{"formula": "pair of neutral O and Hg atoms in vacuum", "case": "lowest state identified, atoms colliding head-on, vs. initial relative kinetic energy", "xc": "scalar-relativistic r2SCAN", "remark": "not checked against measurements", "distance of closest approach at 1 eV [angstrom]": 1.624, "distance of closest approach at 3 eV [angstrom]": 1.514, "distance of closest approach at 10 eV [angstrom]": 1.347, "distance of closest approach at 30 eV [angstrom]": 1.158, "distance of closest approach at 100 eV [angstrom]": 0.923, "distance of closest approach at 300 eV [angstrom]": 0.707}
{"formula": "H atom loss from gaseous P(O)H₂ to form P(O)H", "xc": "ωB97M-V//ωB97X-D3(BJ)", "remark": "not checked against measurements", "BDE at 0 K [eV]": 1.98}
{"formula": "a-Ta₂O₅ slab with 4.7 surface OH per nm²", "case": "reaction O-H* + HfCp(NMe2)3 → O-Hf(C5H5)(NMe2)2* + HNMe2 (HfCp(NMe2)3 = (cyclopentadienyl)tris(dimethylamido)hafnium), lateral cell area: 1.27 nm²", "xc": "HSE06-D3(BJ)//r2SCAN+rVV10", "remark": "not checked against measurements; one patch of a glass that a learned potential made; the slab has a lower form", "reaction energy to the adsorbed products, relative to the separated reactants [eV]": -2.84, "overall energy change of reaction from isolated reactants to isolated products [eV]": -1.96, "E(separated products) − E(separated reactants), with the surface annealed [eV]": -2.08, "ΔE_des (gaseous product) [eV]": 0.88}
{"formula": "GaN in the flat-layer P6_3/mmc-type hexagonal structure (planarity imposed), 8.33% of cation sites occupied by Gd", "case": "pinned to the wurtzite polymorph's (0001) surface mesh, biaxial in-plane strain of -1%, cation disorder from a single Ga₄₄Gd₄N₄₈ SQS", "xc": "HSE06 on r2SCAN+rVV10 geometries", "remark": "this method missed its lab check; 4f levels left out", "calculated bandgap energy (counting any defect levels) [eV]": 3.1}